Computed values

| compound | space group | lab value | theory | formation energy [eV per atom] |
|---|---|---|---|---|
| beta-Mg3As2 | P-3m1 | Mg3As2 (cubic, Ia-3): formation enthalpy -421 kJ/mol | r2SCAN+rVV10 | -0.76 |